Simulation summary

According to r2SCAN meta-GGA, La4CuAl3 (P4/mmm) has an imaginary part of the interband dielectric function at 0.5 eV of 35, an imaginary part of the interband dielectric function at 0.75 eV of 36, an imaginary part of the interband dielectric function at 1 eV of 39, an imaginary part of the interband dielectric function at 1.25 eV of 32, an imaginary part of the interband dielectric function at 1.5 eV of 30 and an imaginary part of the interband dielectric function at 2 eV of 26. According to r2SCAN meta-GGA, CoPd12Sn3 (P4/mmm) has a tin 5p occupation number per atom of 2.4 and an occupied Sn 5p band center relative to the Fermi level of -4.27 eV. At the r2SCAN meta-GGA level, ThCu2P2 (P-3m1) shows an effective mass of electrons of 0.29 m₀. According to r2SCAN meta-GGA, yttrium tantalate (YTaO4) (Cmc2_1) has a nearest-neighbour Ta–O distance of 1.87 angstrom and a nearest-neighbour Y–O distance of 2.22 angstrom. At the r2SCAN meta-GGA level, La7Pd17P12 (C2/m) shows an E_f of -1.1 eV per atom. At the r²SCAN+rVV10 level, TlNbCl6 (C2/c) shows an electron effective mass along a direction 3° from [10−1] of 0.97 m₀, an electron effective mass along a direction 4° from [101] of 2.7 m₀ and an electron m* (∥ b) of 3.2 m₀. At the r²SCAN shifted to the HSE06 gap level, Ac6TeO12 (R-3) shows a direct absorption onset at α = 1 μm⁻¹ of 4.41 eV, a computed offset of the absorption onset above the band gap of 0.30 eV, a direct absorption onset at α = 10 μm⁻¹ of 5.30 eV, an α_dir(589 nm) of 0.00 per μm and an ideal solar conversion efficiency of a 0.5 micron thick PV cell without phonon-assisted absorption of 0.0 %. According to r2SCAN meta-GGA, epsilon-hafnium dihydride (I4/mmm) has a shear modulus G of 24.5 GPa, a modulus of elasticity in tension of 69.7 GPa, a Poisson ratio (ν) of 0.42, a D_calc of 11.6 g/cc, a B of 153 GPa and an elastic anisotropy index Aᵁ of 13. In the lab, it shows a density of 11.4 g/cm³. According to r2SCAN meta-GGA, Mg2Ag3Au2 (C2/m) has an electric field gradient Vzz at Mg of 0.44 ×10²¹ V/m², an electric field gradient asymmetry η at the magnesium nucleus of 0.55, an absolute value of eQV_zz/h at the magnesium nucleus of 2.11 MHz and a highest Mg NQR frequency of 0.602 MHz. According to r2SCAN meta-GGA, Ti5Ru4Au (P4/mmm) has an imaginary part of the interband dielectric function at 0.5 eV of 64, an imaginary part of the interband dielectric function at 0.75 eV of 35, an imaginary part of the interband dielectric function at 1 eV of 26, an imaginary part of the interband dielectric function at 1.25 eV of 28, an imaginary part of the interband dielectric function at 1.5 eV of 23 and an imaginary part of the interband dielectric function at 2 eV of 30. At the HSE06 hybrid DFT level, NaEu2Se3 (Immm) shows a computed Eg of 0.0 eV. According to r²SCAN+rVV10, Sc2IBr2 (C2/m) has an electron m* (∥ b) of 1.1 m₀, a me* along c of 1.9 m₀ and a me* (⊥ bc) of 4.5 m₀. According to r2SCAN meta-GGA, Ru2PdPt9 (P4/mmm) has an E_f of 0.0 eV per atom. According to r2SCAN meta-GGA, ZrPd2Ag (Pmmn) has an unscreened Drude plasma energy of 4.65 eV, a minimum unscreened ħω_p over polarizations of 3.61 eV, a lowest-energy plasmon of 9.33 eV, a solar absorptance of an opaque sample of 46 %, a daylight transmittance of a 10 nm film of 22 % and a width of the hyperbolic region of 0.00 eV. At the r2SCAN meta-GGA level, Pt2CuAu (R-3m) shows a mean Bader basin volume V_Bader of Pt of 16.6 Å^3, a mean Bader basin volume V_Bader of Cu of 10.8 Å^3 and a mean Bader basin volume V_Bader of Au of 16.1 Å^3. At the HSE06 hybrid DFT level, Cs2RbGaF6 (Fm-3m) shows a computed minimum direct band gap of 8.50 eV and a computed energy gap including spin-orbit interaction of 8.50 eV. According to HSE06 hybrid DFT, Fr2KGa3F12 (R-3m) has a computed minimum direct band gap of 7.91 eV, a computed energy gap including spin-orbit interaction of 7.65 eV and a computed direct band gap with SOC of 7.69 eV. At the r2SCAN meta-GGA level, AgCrHfSe4 (Imma) shows a V/N of 24 Å^3/atom. According to r²SCAN+SOC, LiTi3Se6 (P-3m1) has a MAE density of -0.060 MJ/m³ and a MCA energy of -0.038 meV per magnetic atom. According to r2SCAN meta-GGA, AgInSn (P1) has a Fermi-level DOS projected onto Ag 4d orbitals (per eV per Ag atom) of 0.053, a Fermi-level DOS projected onto In 5s orbitals (per eV per In atom) of 0.12, a Fermi-level DOS projected onto In 5p orbitals (per eV per In atom) of 0.26, a Fermi-level DOS projected onto Sn 5s orbitals (per eV per Sn atom) of 0.081 and a Fermi-level DOS projected onto Sn 5p orbitals (per eV per Sn atom) of 0.39. At the r2SCAN meta-GGA level, AgPS3 (C2/m) shows a hole effective mass mh* at 10° from [100] of 1.1 m₀, a hole mass 10° off the ab-plane normal of 3.1 m₀ and a mh* along b of 4.2 m₀. At the r²SCAN+rVV10 level, K2BaThTe4 (P2/m) shows a VB1–VB2 splitting of 0.10 eV. According to r2SCAN meta-GGA, Rh2PdSb (I4/mmm) has a ⟨q_Bader⟩(Rh) of -0.24 e, a ⟨q_Bader⟩(Pd) of -0.17 e and a ⟨q_Bader⟩(Sb) of 0.65 e. According to HSE06 hybrid DFT, Rb3Ba2NpS6 (C2/m) has a computed Eg of 1.8 eV. According to r2SCAN meta-GGA, CsV2AsO8 (P-3) has an E_f of -2.2 eV per atom. According to r²SCAN+rVV10, FrAm2Cl8 (C2/m) has a ħω_p of 0.50 eV, a vF,rms of 0.66 ×10⁵ m/s, a ρ·λ of 142 ×10⁻¹⁶ Ω m², a smallest intraband plasma frequency of 0.42 eV, a maximum Drude plasma frequency of 0.54 eV and a ρ0λ along the best axis of 121 ×10⁻¹⁶ Ω m². According to r2SCAN meta-GGA, Ca2MnRh3 (R-3m) has an elastic stiffness constant C11 of 191 GPa, an elastic stiffness constant C12 of 82.8 GPa, an elastic stiffness constant C13 of 63.7 GPa, an elastic stiffness constant C33 of 183 GPa, an elastic stiffness constant C44 of 32.8 GPa and an elastic stiffness constant C14 of 5.8 GPa. At the r2SCAN meta-GGA level, Mg2Ir3Si (R-3m) (remark: metallic, and in good metals electrons carry most of the heat) shows a B/G ratio of 2.41, a compressional wave velocity of 5.06 km/s, a transverse wave speed cT of 2.62 km/s, a vm of 2.93 km/s, a characteristic Debye temperature Θ of 350 K and a glass limit of κ_lat of 0.92 W m⁻¹ K⁻¹. According to r²SCAN+rVV10, Y6SnSb2 (P-62m) has an yttrium 4d occupation number per atom of 2.1, an occupied Y 4d band center relative to the Fermi level of -1.71 eV, a tin 5s occupation number per atom of 1.3, an occupied Sn 5s band center relative to the Fermi level of -7.78 eV, a tin 5p occupation number per atom of 3.1 and an occupied Sn 5p band center relative to the Fermi level of -2.35 eV. According to r2SCAN meta-GGA, double perovskite La2MgPtO6 has a mean Bader basin volume V_Bader of La of 17.6 Å^3, a mean Bader basin volume V_Bader of Mg of 4.4 Å^3, a mean Bader basin volume V_Bader of Pt of 12.0 Å^3 and a mean Bader basin volume V_Bader of O of 12.2 Å^3. At the r2SCAN meta-GGA level, KNiPaS3 (Cmcm) shows a hole effective mass along [100] of 1.1 m₀ and a mh* along c of 14 m₀. According to r²SCAN+rVV10, CsTl3In2I6 (C2/m) has an electric field gradient Vzz at Cs of -2.88 ×10²¹ V/m², an electric field gradient asymmetry η at the cesium nucleus of 0.23, an absolute value of eQV_zz/h at the cesium nucleus of 0.238 MHz, a highest Cs NQR frequency of 0.051 MHz, an electric field gradient Vzz at In of -1.24 ×10²¹ V/m² and an electric field gradient asymmetry η at the indium nucleus of 0.06.